At the r²SCAN on HSE06 geometries level, O on N's site next to a vacancy of N in wurtzite AlN (P63mc) (charge +1, spin 1/2, about Cs symmetry, nucleus: N with 4 Al at 1.87 to 1.90 Å, 3.68 Å from the atom with the most spin, mean of 2 alike) (remark: in a test radical the isotropic part was over 25% off the all-electron value) shows an isotropic ¹⁴N hfcc of 9.20 MHz and a dipolar hyperfine coupling T of ¹⁴N (A∥ = A_iso + 2T) of 1.25 MHz. At the HSE06 hybrid DFT level, a vacancy of N in β-Si3N4 (P63/m) (charge 0, spin 1/2, on the N site with 3 Si at a mean 1.73 Å, about Cs symmetry, nucleus: N with 3 Si at 1.73 to 1.74 Å, 1.74 Å from the atom with the most spin, mean of 2 alike) shows an isotropic ¹⁴N hfcc of 17.8 MHz, a dipolar hyperfine coupling T of ¹⁴N (A∥ = A_iso + 2T) of 2.27 MHz, a CQ(¹⁴N) of -2.28 MHz, an EFG asymmetry parameter η of 0.13, a spin density integrated over the atom's Voronoi cell of 0.046 electrons and a l = 0 projected spin population in the atom's PAW sphere of 0.006 electrons. According to DD-PBE0 on HSE06 geometries, Al on Ga's site next to interstitial N in wurtzite GaN (P63mc) (charge 0, spin 1/2, about C1 symmetry, nucleus: N with 1 N at 1.36 Å, 1 Al at 1.85 Å and 1 Ga at 1.86 Å, part of the defect and with the most spin) has an isotropic ¹⁴N hfcc of 20.0 MHz, a dipolar hyperfine coupling T of ¹⁴N (A∥ = A_iso + 2T) of 29.4 MHz, a CQ(¹⁴N) of -4.13 MHz and a spin density integrated over the atom's Voronoi cell of 0.556 electrons. At the HSE06 hybrid DFT level, O on N's site next to a vacancy of Si in Si2N2O (Cmc21) (charge -2, spin 1/2, about C1 symmetry, nucleus: N with 2 Si at 1.66 Å, with the most spin) shows an isotropic ¹⁴N hfcc of 39.7 MHz, a dipolar hyperfine coupling T of ¹⁴N (A∥ = A_iso + 2T) of 32.8 MHz, a CQ(¹⁴N) of 4.44 MHz, an EFG asymmetry parameter η of 0.81, a spin density integrated over the atom's Voronoi cell of 0.676 electrons and a l = 0 projected spin population in the atom's PAW sphere of 0.022 electrons.